Computed values

r2SCAN + SOC gives germanium diiodide [R3̄m, rhombohedral] a valence-band spin-splitting energy of 0.00 meV, a valence-band spin-splitting constant of 0.00 eV Å, a conduction band spin-splitting energy of 0.00 meV and a CB spin-splitting coefficient α of 0.00 eV Å.
r²SCAN gives K₂ZnNp₃O₁₂ [C2/m, monoclinic] a volume magnetization μ_0M of 0.037 T.
r²SCAN gives ZrAuZn [Immm, orthorhombic] an enthalpy of formation of -0.52 eV atom⁻¹.
HSE predicts that RbIrWO6 [Imma] has a theoretical bandgap of 1.04 eV.
r²SCAN predicts that ErPt2Si [Pnma] has an unscreened intraband plasma energy of 2.98 eV, a lowest principal unscreened plasma frequency of 2.40 eV, a lowest bulk plasmon energy of 18.54 eV, a total solar absorptance of an opaque surface of 49 %, a luminous transmittance of a 10 nm thick film of 23 % and a hyperbolic bandwidth of 0.00 eV.
r2SCAN+rVV10 predicts that Ca2BN [C2/m] has a CIE 1976 lightness of 71, a color coordinate a* of -2, a CIE b* of 12 and a chroma (C*_ab) of 13.
r2SCAN+rVV10 predicts that Ca₃LaTe₄ [Cmmm, orthorhombic] has an ω_p of 2.93 eV, an RMS Fermi velocity of 6.04 ×10⁵ m/s, a ρ·λ of 34.7 ×10⁻¹⁶ Ω m², a smallest principal plasma frequency of 2.75 eV, a Drude plasma energy (maximum over directions) of 3.08 eV and a ρ_0λ along the best axis of 31.8 ×10⁻¹⁶ Ω m².
Experimentally, Au (fcc, Fm-3m) has a bulk modulus of 173.2 GPa (293 K). r²SCAN gives hcp gold a compression modulus of 153 GPa.
r²SCAN gives CaThRh₄ [F4̄3m, cubic] a principal component of the electric field gradient at the calcium site of 0.00 ×10²¹ V/m², a principal component of the electric field gradient at the thorium site of 0.00 ×10²¹ V/m², a principal component of the electric field gradient at the rhodium site of -6.87 ×10²¹ V/m² and a η of the EFG at Rh of 0.00.
r²SCAN gives Ca₂Ni₂Al₃ [C2/m, monoclinic] an average Bader charge of Ca of 1.31 e, an average Bader charge of Ni of -2.47 e and an average Bader charge of Al of 0.77 e.
r²SCAN predicts that YPtAu₂ [I4/mmm, tetragonal] has a density of states at the Fermi energy of 0.35 per eV per atom.
r2SCAN+rVV10 predicts that RbLiZnPo2 [I-4m2] has an ab-plane effective electron mass of 0.13 m₀ and an electron effective mass along c of 0.11 m₀.
r²SCAN predicts that Ni4Ge3Te [Pmm2] has an average Bader volume per Ni atom of 12.1 Å³, an average Bader volume per Ge atom of 16.1 Å³ and an average Bader volume per Te atom of 21.4 Å³.
r²SCAN gives Sr₂MnN₃ [Cmce, orthorhombic] a net magnetization of 0.00 μB per atom.
r2SCAN+rVV10 predicts that La₄CSe₂S [P2/m, monoclinic] has a CIE 1976 lightness of 49, a color coordinate a* of 8, a CIE b* of -4 and a chroma (C*_ab) of 9.
r²SCAN predicts that Na₃TmSi₂O₇ [P6₃, hexagonal] has an average Bader volume per Na atom of 9.1 Å³, an average Bader volume per Tm atom of 12.5 Å³, an average Bader volume per Si atom of 2.8 Å³ and an average Bader volume per O atom of 17.7 Å³.